{"compound": "interstitial H atom near the interface of a SiO2 layer on Si(111)", "system": "0.1 Å inside a-SiO2 from interface 2, Si coordination number 2 (q = +1) and 1 (q = -1)", "method": "HSE", "remark": "one site in one model; a metastable level; this method missed its lab check", "(+1/0) charge transition level above the Si VBM [eV]": 0.94, "energy from the +1/0 defect level up to the conduction band minimum of silicon [eV]": 0.19, "(+1/0) charge transition level above the VBM of amorphous SiO2 [eV]": 4.58, "E_CBM(a-SiO2) − ε(+1/0) [eV]": 2.89, "(0/-1) charge transition level above the Si VBM [eV]": 0.86, "energy from the 0/-1 defect level up to the conduction band minimum of silicon [eV]": 0.26}
{"compound": "a Si dangling bond (backed by two Si and one O) near the interface of La-doped HfO2/SiO2 on Si(001)", "system": "0.5 Å into the Si from interface 1, the upper (001) face of Si against SiO2", "method": "TASK", "remark": "one site in one model; the same calculation in HSE06 failed its lab check", "(0/-1) charge transition level above the Si VBM [eV]": 0.93}
{"compound": "interstitial H atom near the interface of a Si3N4 layer on Si(001)", "system": "8.5 Å deep in the Si from interface 1, bonds to 2 Si at charge +1 vs. 1 Si at charge -1", "method": "r²SCAN", "remark": "one site in one model; a metastable level in HSE06; the same calculation in HSE06 missed its lab check", "(+1/0) charge transition level above the Si VBM [eV]": 0.64, "(0/-1) charge transition level above the Si VBM [eV]": 0.59}